Computed values

- amorphous SiO$_2$ film surface with an areal OH density of 4.1/nm², reaction O-[C4H12NSi]* + Hf(MeCp)2Me(OMe) → O-Hf(MeCp)2(OMe)* + [C4H12NSi]Me (Hf(MeCp)2Me(OMe) = methoxo(methyl)bis(methylcyclopentadienyl)hafnium) at a full inhibitor layer of bis(dimethylamino)dimethylsilane (bound by SiMe2(NMe2)2 + H* → SiC4H12N* + C2H7N; 2.1 per nm²), less one molecule per cell,, supercell area 1.45 nm², p$_{gas}$ = 10 Pa: transition-state theory on HSE06-D3(BJ)//r²SCAN+rVV10 (remark: not checked against measurements; a higher saddle may lie on the way; from a constrained structure, not a true saddle; one patch of a glass that a learned potential made; the reference layer relaxed to a lower form; the slab has a lower form; with estimated vibrations) log10(r$_{net}$ / s⁻¹) per site at 150 °C, competing reactions neglected -29.6, log10(r$_{net}$ / s⁻¹) per site at 250 °C, competing reactions neglected -24.7, log10(r$_{net}$ / s⁻¹) per site at 350 °C, competing reactions neglected -21.3
- amorphous Al$_2$O$_3$ film surface with an areal OH density of 7.2/nm², reaction O-H* + MoCp2H2 → O-MoH2(C5H5)* + CpH (MoCp2H2 = bis(cyclopentadienyl)dihydridomolybdenum) at a full inhibitor layer of acetic acid (bound by AcOH + OH* → C2H3O2* + H2O; 5.4 per nm²), supercell area 1.11 nm², p$_{gas}$ = 10 Pa: transition-state theory on ωB97M-V//r²SCAN+rVV10 (remark: not checked against measurements; one patch of a glass that a learned potential made; the reference layer relaxed to a lower form; the slab has a lower form; with estimated vibrations) log10(r$_{net}$ / s⁻¹) per site at 150 °C, competing reactions neglected -45.6, log10(r$_{net}$ / s⁻¹) per site at 250 °C, competing reactions neglected -37.1, log10(r$_{net}$ / s⁻¹) per site at 350 °C, competing reactions neglected -31.2
- bare Cu(111) surface, reaction acetone → C3H5O* + H* (by C-H scission), supercell area 0.88 nm², p$_{gas}$ = 10 Pa: transition-state theory on rev-vdW-DF2//r²SCAN+rVV10 (remark: this method missed its lab check on sticking probabilities; assumes that the H is carried off) log10(r$_{net}$ / s⁻¹) per site at 150 °C, competing reactions neglected -5.6, log10(r$_{net}$ / s⁻¹) per site at 250 °C, competing reactions neglected -4.6, log10(r$_{net}$ / s⁻¹) per site at 350 °C, competing reactions neglected -3.8, log10(r$_{net}$ / s⁻¹) per site at 450 °C, competing reactions neglected -3.2
- H-passivated Si(110) with a single H bonded to every outermost Si atom, reaction Si-H* + SiHCl3 → Si-SiCl3* + H2, supercell area 1.25 nm², p$_{gas}$ = 10 Pa: transition-state theory on HSE06-D3(BJ)//r²SCAN+rVV10 (remark: r2SCAN+rVV10 missed its lab check on sticking probabilities; with estimated vibrations) log10(r$_{net}$ / s⁻¹) per site at 150 °C, competing reactions neglected -25.3, log10(r$_{net}$ / s⁻¹) per site at 250 °C, competing reactions neglected -20.5, log10(r$_{net}$ / s⁻¹) per site at 350 °C, competing reactions neglected -17.2, log10(r$_{net}$ / s⁻¹) per site at 450 °C, competing reactions neglected -14.7
- bare W(110), reaction [C5H14NSi]* + Hf(NEtMe)4 → NEtMe* + [C5H14NSi]Hf(NEtMe)3* (Hf(NEtMe)4 = tetrakis(ethylmethylamido)hafnium) at a full inhibitor layer of (dimethylamino)trimethylsilane (bound by SiMe3(NMe2) → SiC5H14N* + ½ H2; 2.0 per nm²), 1.48 nm² cell, gas at 10 Pa: transition-state theory on r²SCAN+rVV10 (remark: not checked against measurements; from a constrained structure, not a true saddle; the final products' energy is unknown; with estimated vibrations) log10(r$_{net}$ / s⁻¹) per site at 150 °C, competing reactions neglected -26.5, log10(r$_{net}$ / s⁻¹) per site at 250 °C, competing reactions neglected -22.9, log10(r$_{net}$ / s⁻¹) per site at 350 °C, competing reactions neglected -20.3
- bare Mo(110) surface, reaction [C4H9S]* + Ru(EtCp)2 → EtCp* + [C4H9S]Ru(EtCp) (Ru(EtCp)2 = bis(ethylcyclopentadienyl)ruthenium) at a full inhibitor layer of butanethiol (bound by BuSH → C4H9S* + ½ H2; 5.9 per nm²), supercell area 1.54 nm², p$_{gas}$ = 10 Pa: transition-state theory on rev-vdW-DF2//r²SCAN+rVV10 (remark: not checked against measurements; a structure isn't fully relaxed; an inhibitor lifts off the surface, over an unknown barrier; from a constrained structure, not a true saddle; the final products' energy is unknown; with estimated vibrations) log10(r$_{net}$ / s⁻¹) per site at 150 °C, competing reactions neglected -103.6, log10(r$_{net}$ / s⁻¹) per site at 250 °C, competing reactions neglected -84.1, log10(r$_{net}$ / s⁻¹) per site at 350 °C, competing reactions neglected -70.8
- bare TiN(100) surface, reaction HfI4 → HfI3* + I*, supercell area 1.16 nm², p$_{gas}$ = 10 Pa: transition-state theory on optB88-vdW//r²SCAN+rVV10 (remark: r2SCAN+rVV10 missed its lab check on sticking probabilities; the product can fall back, so it assumes a further step that takes 1 s) log10(r$_{net}$ / s⁻¹) per site at 150 °C, competing reactions neglected -11.3, log10(r$_{net}$ / s⁻¹) per site at 250 °C, competing reactions neglected -9.0, log10(r$_{net}$ / s⁻¹) per site at 350 °C, competing reactions neglected -7.5, log10(r$_{net}$ / s⁻¹) per site at 450 °C, competing reactions neglected -6.3
- amorphous Si3N4 with 4.3 NH2 and 4.3 NH per nm², reaction EtSH → SEt* + H* (by S-H scission, opening one of the surface's Si-N bonds; EtSH = ethanethiol), 1.16 nm² cell, gas at 10 Pa: transition-state theory on optB88-vdW//r²SCAN+rVV10 (remark: r2SCAN+rVV10 missed its lab check on sticking probabilities; its edge-sharing tetrahedra may be unusually reactive; one patch of a glass that a learned potential made; the product can fall back, so it assumes a further step that takes 1 s; the slab has a lower form; with estimated vibrations) log10(r$_{net}$ / s⁻¹) per site at 150 °C, competing reactions neglected -7.7, log10(r$_{net}$ / s⁻¹) per site at 250 °C, competing reactions neglected -8.9, log10(r$_{net}$ / s⁻¹) per site at 350 °C, competing reactions neglected -9.7, log10(r$_{net}$ / s⁻¹) per site at 450 °C, competing reactions neglected -10.2
- amorphous WO3 with 4.1 OH per nm² (a model of tungsten's native oxide), reaction Hf(OiPr)4 → Hf(OiPr)3* + OiPr* (Hf(OiPr)4 = tetraisopropoxohafnium), 1.46 nm² cell, gas at 10 Pa: transition-state theory on r²SCAN+rVV10 (remark: this method missed its lab check on sticking probabilities; one patch of a glass that a learned potential made; the product can fall back, so it assumes a further step that takes 1 s; with estimated vibrations) log10(r$_{net}$ / s⁻¹) per site at 150 °C, competing reactions neglected -9.7, log10(r$_{net}$ / s⁻¹) per site at 250 °C, competing reactions neglected -7.9, log10(r$_{net}$ / s⁻¹) per site at 350 °C, competing reactions neglected -7.1, log10(r$_{net}$ / s⁻¹) per site at 450 °C, competing reactions neglected -8.5
- bare Ru(0001) surface, reaction CCTBA → C12H9Co2O6* + H* (by C-H scission; CCTBA = dicobalt hexacarbonyl tert-butylacetylene), supercell area 1.01 nm², p$_{gas}$ = 10 Pa: transition-state theory on r²SCAN+rVV10 (remark: this method missed its lab check on sticking probabilities; the adsorbed molecule has a nearly broken bond) log10(r$_{net}$ / s⁻¹) per site at 150 °C, competing reactions neglected 4.1, log10(r$_{net}$ / s⁻¹) per site at 250 °C, competing reactions neglected 4.1, log10(r$_{net}$ / s⁻¹) per site at 350 °C, competing reactions neglected 4.0, log10(r$_{net}$ / s⁻¹) per site at 450 °C, competing reactions neglected 4.0
- amorphous HfO2 with 6.7 OH per nm², reaction O-H* + Hf(NMe2)4 → O-Hf(NMe2)3* + HNMe2 (Hf(NMe2)4 = tetrakis(dimethylamido)hafnium) at a full inhibitor layer of pyrrole (bound by pyrrole + OH* → C4H4N* + H2O; 3.3 per nm²), less one molecule per cell,, 1.19 nm² cell, gas at 10 Pa: transition-state theory on optB88-vdW//r²SCAN+rVV10 (remark: not checked against measurements; from a constrained structure, not a true saddle; one patch of a glass that a learned potential made; the top may be a constrained point on the way into the layer; with estimated vibrations) log10(r$_{net}$ / s⁻¹) per site at 150 °C, competing reactions neglected 3.4, log10(r$_{net}$ / s⁻¹) per site at 250 °C, competing reactions neglected 1.8, log10(r$_{net}$ / s⁻¹) per site at 350 °C, competing reactions neglected 0.3
- wz-CoO(0001) with 5.7 bridging OH nm⁻², as a model of the native oxide on cobalt, reaction HfCl4 → HfCl3* + Cl* at a full inhibitor layer of acetic acid (bound by AcOH + OH* → C2H3O2* + H2O; 5.7 per nm²), less one molecule per cell,, supercell area 1.40 nm², p$_{gas}$ = 10 Pa: transition-state theory on HSE06-D3(BJ)//r²SCAN+rVV10 (remark: not checked against measurements; from a constrained structure, not a true saddle; other bonds change too; the product can fall back, so it assumes a further step that takes 1 s; with estimated vibrations) log10(r$_{net}$ / s⁻¹) per site at 150 °C, competing reactions neglected -2.5, log10(r$_{net}$ / s⁻¹) per site at 250 °C, competing reactions neglected -1.8, log10(r$_{net}$ / s⁻¹) per site at 350 °C, competing reactions neglected -1.3
- amorphous TiO2 with 4.1 OH per nm², reaction C5H13O3Si* + H2 → C5H14O3Si + H* at a full inhibitor layer of trimethoxy(propyl)silane (bound by Si(nPr)(OMe)3 + H* → SiC5H13O2* + CH4O; 2.0 per nm²), 1.46 nm² cell, gas at 10 Pa: transition-state theory on ωB97M-V//r²SCAN+rVV10 (remark: r2SCAN+rVV10 missed its lab check on layers' densities and losses; one patch of a glass that a learned potential made; the loss may only thin the layer; with estimated vibrations) log10(r$_{net}$ / s⁻¹) per site at 150 °C, competing reactions neglected -21.7, log10(r$_{net}$ / s⁻¹) per site at 250 °C, competing reactions neglected -16.4, log10(r$_{net}$ / s⁻¹) per site at 350 °C, competing reactions neglected -13.4, log10(r$_{net}$ / s⁻¹) per site at 450 °C, competing reactions neglected -11.3
- hydroxylated m-ZrO$_2$($\bar{1}$11) with 4.5 × 10¹⁴ bridging OH/cm², reaction aniline → NHPh* + H* (by N-H scission), supercell area 1.33 nm², p$_{gas}$ = 10 Pa: transition-state theory on HSE06-D3(BJ)//r²SCAN+rVV10 (remark: r2SCAN+rVV10 missed its lab check on sticking probabilities; includes a rearrangement of the surface; the product can fall back, so it assumes a further step that takes 1 s; with estimated vibrations) log10(r$_{net}$ / s⁻¹) per site at 150 °C, competing reactions neglected -9.3, log10(r$_{net}$ / s⁻¹) per site at 250 °C, competing reactions neglected -7.6, log10(r$_{net}$ / s⁻¹) per site at 350 °C, competing reactions neglected -6.7, log10(r$_{net}$ / s⁻¹) per site at 450 °C, competing reactions neglected -7.2
- Cu$_2$O(100) with bridging OH at an areal density of 5.6/nm², standing in for copper's native oxide, reaction Hf(NMe2)4 → Hf(NMe2)3* + NMe2* (Hf(NMe2)4 = tetrakis(dimethylamido)hafnium) at a full inhibitor layer of acetic acid (bound by AcOH + OH* → C2H3O2* + H2O; 5.6 per nm²), supercell area 1.43 nm², p$_{gas}$ = 10 Pa: transition-state theory on rev-vdW-DF2//r²SCAN+rVV10 (remark: not checked against measurements; a surface atom is drawn up, over an unknown barrier; from a constrained structure, not a true saddle; in the adsorbed product the ligand only bridges to the surface; its electronic state is in doubt; the product can fall back, so it assumes a further step that takes 1 s; with estimated vibrations) log10(r$_{net}$ / s⁻¹) per site at 150 °C, competing reactions neglected -40.6, log10(r$_{net}$ / s⁻¹) per site at 250 °C, competing reactions neglected -36.6, log10(r$_{net}$ / s⁻¹) per site at 350 °C, competing reactions neglected -33.8